Computed values

We ran EAM (force field) on rhombohedral Ni-Ag-Cu compound NiAgCu2 (No. 160) (+1% uniaxial strain parallel to [0001]) and found that its atomic volume is 13.4 Å³ per atom.
We ran PBEsol on NiPd (R-3m) and found that its atomic volume is 12.7 Å³ per atom.
We ran PBEsol on In2Ga3N5 (R3m) (-1% biaxial strain in the (0001) plane) and found that its atomic volume is 12.8 Å³ per atom.
When monoclinic Co-Ni-Au-Sn compound CoNiAu2Sn4 (No. 12) (under biaxial strain of -1.5% in the (001) plane) is calculated with PBEsol, the atomic volume is 18.8 Å³ per atom.